DFT results

Within rev-vdW-DF2, O absorbed interstitially below the stepped Ir(211) surface (O coverage 5.5 atoms/nm² (4 per cell), most weakly bound atom at its most stable site 2.15–4.3 Å below the surface, the rest staying adsorbed) is found to have a height of the oxygen atom over the uppermost atoms of the pristine surface of -2.93 Å, an O–Ir nearest-neighbour distance of 1.96 Å, a distance from O to its nearest O neighbor in the adlayer of 4.67 Å and a net charge on oxygen (Bader partitioning) of -0.84 e.
the transition state of oxygen in-diffusion at the Al–Rh-terminated RhAl(110) surface (1.3 O atoms per nm², between the lowest-energy surface and subsurface (depth ≤ 2.15 Å) sites) was studied in rev-vdW-DF2, where its height of the oxygen atom over the uppermost atoms of the pristine surface equals -1.33 Å, its O–Al nearest-neighbour distance equals 1.84 Å, its O–Rh nearest-neighbour distance equals 2.06 Å and its net charge on oxygen (Bader partitioning) equals -1.44 e.